crystal; system; method; remark; Hf 4f7/2 relative binding energy (substrate line set to zero) [eV]
fluorinated (-111) facet of m-HfO2 (θ_F = 18.3 nm⁻²); "surface Hf atom (bonded to 5 F and O, and to N of the adsorbate; 0.1 Å below the adsorbate-free surface's top heavy atom) beside intact adsorbed SiMe3(NMe2), adsorbed at an areal density of 0.76/nm²"; PBEsol ΔSCF on r2SCAN+rVV10 geometries; "its lab check passed, but had no case like this; the surface is metastable, as it has a lower form; a bond of the surface opens; less sure for a transition metal in a compound"; 1.13